First-principles data

## wurtzite GaN (space group P63mc), Sc on Ga's site next to interstitial N, charge 0, spin 1/2, about C1 symmetry
DFT-HSE06 results
total spin population on the Ga atoms: 0.07 electrons
total spin population on the N atoms: 0.94 electrons
total spin population on the Sc atoms: -0.01 electrons